r2SCAN+rVV10 gives monoclinic Hf0.5Zr0.5O2 (P21/c) (epitaxial constraint: polar phase (111), biaxial strain 0%, orientation of lowest energy for this phase, 1 SQS, Hf16Zr16O64) (remark: the monoclinic phase is strongly distorted) an average AIM (Bader) charge of Hf of 2.73 e, an average AIM (Bader) charge of Zr of 2.69 e and an average AIM (Bader) charge of O of -1.36 e. r2SCAN-D4//ωB97X-D3(BJ) predicts that gaseous SbOF (name: fluorooxoantimony) (remark: not checked against measurements) has an IE_v of 10.65 eV, an AIE of 10.27 eV, an electron affinity (vertical) of 1.50 eV, an adiabatic electron affinity of 1.71 eV and an E(neutral) − E(anion) at the anion's equilibrium geometry of 1.77 eV. PBEsol on rescaled r2SCAN geometries predicts that a single B atom inserted into amorphous Ta2N (in one cell, at the most stable site, with nearby atoms Ta 2.18, Ta 2.21, Ta 2.29, Ta 2.33, Ta 2.40, Ta 2.62 Å away, without zero-point energy) (remark: not checked against measurements; a learned potential made the glass) has a solution energy at the most stable site (per atom, from α-rhombohedral B) of -1.10 eV. r2SCAN-D4//PBE0-D3(BJ) predicts that the gas-phase reaction RhCl(PF3)2 + SiH4 → RhH(PF3)2 + SiH3Cl (remark: not checked against measurements) has a reaction enthalpy change, ΔH_rxn (298 K) of 26.2 kJ mol⁻¹. DFT (PBEsol) gives wurtzite-type AlN with boron substituted on 16.7% of the cation sites (σ = 0, Al40B8N48 SQS (one configuration), homogeneous P reversal, wurtzite → h-BN-like → inverted wurtzite) a c-axis spontaneous polarization, half the polarization change on switching of 142.2 μC cm⁻². RPBE-D3(0) on r2SCAN+rVV10 geometries gives one He atom on free-standing monolayer 1H-MoS2 with two neighbouring S vacancies in the upper face (remark: r2SCAN+rVV10 missed its lab check on the few such cases measured) an adsorption energy (in its physisorption well on the upper side, negative if bound) of -0.026 eV. ωB97M-V//ωB97X-D3(BJ) predicts that the gas-phase reaction VH3⁻ → VH2⁻ + H (remark: not checked against measurements) has a dissociation energy at 0 K of 3.03 eV. scalar-relativistic r2SCAN predicts that the Tl + Bi system (two neutral atoms in free space) (Φ = V/VC, with VC the bare-nucleus Coulomb repulsion, lowest electronic state found) (remark: not checked against measurements) has an interatomic screening function at 1 Å separation of 0.00457 and an interatomic screening function at 1.1 Å separation of 0.00322. r2SCAN + Boltzmann transport with a constant relaxation time predicts that TiPdGe (Pnma) (r2SCAN structure, axes b < a < c) (remark: this method missed its lab check on Hall coefficients for a constant mean free path; its Fermi surface is small, so slight doping could change this greatly) has a weak-field ordinary Hall coefficient at 295 K with the magnetic field along the a axis of -25.4 ×10⁻¹⁰ m³/C, an ordinary low-field Hall coefficient RH for B ∥ b at 295 K (negative for electrons) of 68.2 ×10⁻¹⁰ m³/C, a normal Hall coefficient at 295 K in a weak magnetic field parallel to c (negative for n-type conduction) of 33.8 ×10⁻¹⁰ m³/C and a direction-averaged ordinary low-field Hall coefficient RH at 295 K (negative for electrons) of 25.5 ×10⁻¹⁰ m³/C. rev-vdW-DF2 gives F substituting for one Si atom in the top layer of the Ni/Si-terminated NiSi(111) surface (b < a < c setting, F relaxes off-site) (remark: this method missed its lab check on pure metals; metastable, as the impurity lies lower away from the site) a substitution energy of F for Si (F referenced to gas-phase HF minus ½ H2, Si to solid Si) of 0.13 eV and a segregation energy relative to the equivalent site 4.9 Å below the surface (negative if this site is favored) of -2.58 eV. ωB97M-V//r2SCAN+rVV10 gives the reaction Ni* + BCl3(g) → [1 B in Ni's place, with 1 Cl adsorbed]* + NiCl2(g) at a top Ni atom (originally bonded to 5 O) on bare NiO(100) (1.38 nm² cell) (remark: not checked against measurements) a conversion reaction energy of 0.34 eV. harmonic transition-state theory on optB88-vdW//rev-vdW-DF2 gives the surface reaction Ta(CH3O)2* + H* → Ta(CH3O)* + CH3OH* on the Al-terminated Al3Ta(110) surface (remark: the same calculation in rev-vdW-DF2 missed its lab check on barriers; the saddle is only one stage's, and another may be higher; DFT didn't follow the whole path) a log10 of the forward rate coefficient in s⁻¹ per surface site at 200 °C, for unit coverages of the reactants of -3.9, a log10 of the forward rate coefficient in s⁻¹ per surface site at 300 °C, for unit coverages of the reactants of -0.8, a log10 of the forward rate coefficient in s⁻¹ per surface site at 400 °C, for unit coverages of the reactants of 1.4 and a log10 of the reverse rate coefficient in s⁻¹ per surface site at 300 °C, for unit coverages of the reacting species of 9.6. HISS predicts that an O vacancy near the interface of orthorhombic Hf0.5Zr0.5O2(100) on amorphous SiO2 (1.8 Å into the orthorhombic Hf0.5Zr0.5O2 from interface 1, at a site bonded to 2 Hf + 1 Zr) (remark: one site in one model; the defect moves or rebonds away from this site; the same calculation in HSE06 missed its lab check) has a CTL (+2/0) relative to the o-Hf0.5Zr0.5O2 VBM of 5.69 eV. transition-state theory on ωB97M-V//r2SCAN+rVV10 gives H2 adsorbed on amorphous Si3N4 substrate (NH2 density 4.3/nm², NH density 4.3/nm²) after HBr-eliminating chemisorption of the MoO2Br2 precursor on N-H* to give N-MoO2Br* (cell footprint 1.16 nm², gas pressure set to 10 Pa) (remark: not checked against measurements; one patch of a glass that a learned potential made; the precursor's own reaction is doubtful; the slab has a lower form) a base-10 logarithm of the equilibrium fractional coverage of the intact adsorbate at 250 °C, without reactions of -7.4. PBE0-D3(BJ) predicts that gaseous Hf(OH)3 has a dipole moment of the molecule, μ of 0.01 D, a HOMO energy, E_HOMO of -4.64 eV, a calculated energy difference between the LUMO and the HOMO of 3.21 eV, a zero point energy of 96.9 kJ mol⁻¹, a S° at T = 298 K of 362 J/(mol K) and a strongest IR band position (harmonic) of 4022 cm^-1. r2SCAN+rVV10 predicts that hydroxylated (001)-oriented monoclinic HfO2 with 7.6 bridging OH nm⁻², plus 7.6 adsorbed HF nm⁻² (1.05 nm² supercell) (remark: a rebuilt layer, which a real surface needn't reach) has a mean Bader charge before modification of surface Hf bonded to 1 F of the added atoms of 2.71 e, a final-state mean Bader charge of surface hafnium bonded to 1 added F of 2.77 e, a ⟨d(Hf–O)⟩ of the intact back bonds before modification for surface Hf bonded to 1 of the added F atoms of 2.140 angstrom and an average length of the unbroken Hf–O back bonds after surface modification, for surface Hf atoms with 1 added F attached of 2.168 angstrom. r2SCAN+rVV10 predicts that the etch step (*Si)SiH3 + H(g) → *Si• + SiH4(g) (H• breaking the last Si-Si back bond; once the site has reacted with 2 H2) on Si0.5Ge0.5(100)-2×1 capped with one H per dimer atom (Si site with initial bonds d(Si–H) = 1.49, 1.49 and 1.49 Å, d(Si–Si) = 2.35 Å, A_cell = 1.22 nm²) (remark: this method missed its lab check on barriers; no saddle was found; one random arrangement of the alloy; semilocal DFT tends to lower or remove radicals' barriers) has a forward activation energy, relative to the initial state (IS) of 0.00 eV and an overall barrier including desorption (largest rise from any state to a later one) of 0.24 eV. rev-vdW-DF2 gives transfer of CO from adsorbed Ir(CO) to the Ir(111) surface, leaving an Ir adatom (remark: this method puts whole depositions too far uphill) a reaction energy with each species adsorbed separately of 0.11 eV. LC-ωPBE-D3(BJ)/SMD//B3LYP-D4 predicts that Si–N bond cleavage in the silicon nitride cluster model Si(NH2)3-N(SiH3)2 by F⁻ with NH4⁺ in aqueous solution (explicit solvation by 3 extra waters, 1 molar etchant in preassociated form, associative channel) (remark: this method missed its lab check) has a relative Gibbs energy of intermediate 3 (adduct, 25 °C, separated reactants = 0) of -16.9 kJ mol⁻¹, a ΔG(isolated reactants → Si–N cleavage TS4) at 25 °C of 58.5 kJ mol⁻¹ and a Gibbs free energy of the product complex relative to the separated reactants at 25 °C of -37.9 kJ mol⁻¹. PBEsol on rescaled r2SCAN geometries gives interstitial H (H_i) diffusion in ZrB2 (P6/mmm) (remark: not checked against measurements) a 3D migration energy barrier Em without zero-point correction of 1.17 eV and a migration energy Em for three-dimensional diffusion including r2SCAN ZPE of 1.12 eV. DD-PBE0 on HSE06 geometries gives Cl_O in monoclinic ZrO2 (charge 0, spin 1/2, on the O site with 3 Zr at a mean 2.09 Å, about C1 symmetry, nucleus: Zr with 7 O at 2.06 to 2.30 Å, 5.58 Å from the atom with the most spin) (remark: hardly checked against measurements for such a metal; much of the isotropic part may be the PAW potential's error; the isotropic part is numerically unsure by about 3 MHz; the orbital term is left out, and may be large; the isotropic part lacks core polarization) a ⁹¹Zr isotropic hyperfine coupling constant of -5.80 MHz. transition-state theory on CCSD(T)//PBE0-D3(BJ) predicts that the gas-phase reaction SnH3(NEtMe) → SnH3(NHMe) + C2H4 (remark: not checked against measurements) has a log10 of the high-pressure-limit rate constant in s⁻¹ at 200 °C of -15.5, a log10 of the high-pressure-limit rate constant in s⁻¹ at 300 °C of -10.5 and a log10 of the high-pressure-limit rate constant in s⁻¹ at 400 °C of -6.9. scalar-relativistic r2SCAN predicts that the Se + Ba system (two neutral atoms in free space) (spin treatment: unrestricted, state: lowest found) has a ⟨S²⟩ at 2.2 Å of 0.00 and a ⟨S²⟩ at 2.4 Å of 0.00. r2SCAN meta-GGA predicts that amorphous In-Zn-O (In:Zn = 1:1) containing one interstitial O2 molecule (cavity-adjacent position occupied in the 0 charge state by spin-triplet O2, both O atoms uncoordinated by metal) (remark: a learned potential made the glass; not checked against measurements, and a related check on crystals missed; one site in one model; in a larger cell the conduction band may take its electrons) has a (0/2-) charge transition level below the CBM of 0.07 eV and a (-/2-) charge transition level below the CBM of -0.12 eV.